crystal	symmetry	functional	mean atomic volume [Å³ per atom]
Sn2AuPd8	C2/m, no. 12	r2SCAN+rVV10	15.9
Sr2Pb2S2TeSe	Pm	HSE06 hybrid DFT	30.2
HgP2	Cm, no. 8	r2SCAN meta-GGA	23.8
W4LuY3N12	C2, no. 5	SevenNet-l3i5 (machine-learned potential)	15.7
IrAl3	P42/mnm	DFT (PBEsol)	17.1
Al2Ru3Ti	P-3m1, no. 164	PET-OMat-S (machine-learned potential)	13.9
Co4W2Si3Ge	Amm2	r2SCAN+rVV10	12.3
K2PdF3Br	Amm2	SevenNet-l3i5 (machine-learned potential)	21.5